Computed values

| Compound | System | Theory | Remark | Result |
|---|---|---|---|---|
| Pca2_1 Hf0.5Zr0.5O2 (100) slab in vacuum (6 cation layers) | polar axis c, Hf and Zr in alternate planes, in-plane lattice relaxed, with areas as cut, bare, faces named by its polarization as cut | r2SCAN on r2SCAN+rVV10 geometries | not checked against measurements; the film left that phase as it relaxed, and what it became depends on the search | excess energy per surface area (mean of both faces, relative to the crystal) 1.059 J/m² |
| isolated slab with 4 metal-atom layers built from bulk P42/nmc HfO2 in the (001) orientation | indexed on a 3.6 × 3.6 × 5.2 Å cell, with 2 × (O replaced by 2 F) on each face per 25 Å² cell | HSE06 on r2SCAN+rVV10 geometries | not checked against measurements; the film left that phase as it relaxed, and what it became depends on the search | excess energy per surface area (mean of both faces, relative to the crystal and free HF and H2O at 0 K) -1.437 J/m²; energy relative to the bulk monoclinic (P21/c) phase and free HF and H2O at 0 K -415.4 meV per cation |